According to harmonic transition-state theory on r2SCAN+rVV10//rev-vdW-DF2, dissociation of adsorbed Al(N(CH<sub>3</sub>)<sub>2</sub>)2(Cp) into Al(N(CH<sub>3</sub>)<sub>2</sub>)2 and Cp, both adsorbed, on Al-terminated NiAl(100) (remark: the same calculation in rev-vdW-DF2 missed its lab check on barriers; an adsorbate's ring lies on the surface, and has nearly left its metal) has a log10 of the forward rate constant in s⁻¹ (200 °C) of 3.4, a log10 of the forward rate constant in s⁻¹ (300 °C) of 5.6 and a log10 of the forward rate constant in s⁻¹ (400 °C) of 7.1.
At the transition-state theory on PBE0-D3(BJ) on r2SCAN+rVV10 geometries level, one H2O molecule in amorphous Na2Si2O5 (remark: not checked against measurements; a learned potential made the glass; for the intact gas, which may also react with the glass; uncertain by an order of magnitude or more; a real film may be far more permeable; in some cells one of the path's saddles is unconfirmed, so the barrier may be too low, or a lower path may be missing) shows a log10 of the permeability in mol/(m s Pa) (dilute gas, 200 °C, median over 5 cells) of -19.3 and a log10 of the permeability in mol/(m s Pa) (dilute gas, 400 °C, median over 5 cells) of -18.3.